formula & symmetry & system & theory & result \\
\hline
TiPtSi & F-43m & +0.5% biaxial strain in the (001) plane & AM05 & volume 17 Å³/atom \\
HfTiN2Br2 & P2/m & - & HSE06+D3(BJ) & volume 17 Å³/atom \\
Ba$_{2}$NF & R-3m, #166 & - & DFT-PBEsol & bulk modulus 53 GPa \\
CoTi$_{2}$ & I4/mmm, #139 & 2 GPa & DFT-PBEsol & lowest optical phonon at the zone centre (negative if imaginary) 193.2 cm⁻¹ \\